C10H7As3 [P-1]
functional: r²SCAN+D3(BJ)
ΔE$_{f}$: 0.23 eV per atom

Ti$_{5}$WNi$_{4}$ [No. 123]
functional: DFT-PBEsol
ΔE$_{f}$: -0.30 eV per atom